Calculated properties

According to harmonic transition-state theory on RPBE//rev-vdW-DF2, the reaction SiHOCH(CH2N(CH3)2)(CH3)* → dmap* + SiH* on Si-terminated NiSi2(111) (dmap: 1-dimethylamino-2-propoxide) has a log10 k_fwd (s⁻¹) at 200 °C of 10.0, a log10 k_fwd (s⁻¹) at 300 °C of 10.5, a log10 k_fwd (s⁻¹) at 400 °C of 10.8 and a log10(k_rev/s⁻¹) at 300 °C, per site at unit coverages of 6.2.